CHCHO adsorbed on Ru(10-15) by optB88-vdW//rev-vdW-DF2 (remark: the same calculation in rev-vdW-DF2 missed its lab check) -> formation energy (against CH4(g), H2O(g) and H2(g)) 1.50 eV